DFT results

beta-N$_{4}$Si$_{3}$ [P6$_{3}$/m], complex formed by substitutional P on the Si site and H in an interstitial position (P$_{\mathrm{Si}}$–H$_{\mathrm{i}}$), Cs-symmetric defect, net charge 0 / RPBE at r2SCAN's lattice / H-N bond distance at the defect site: 1.009 angstrom / H···A distance (A = nearest acceptor faced by the defect H, here N): 2.222 angstrom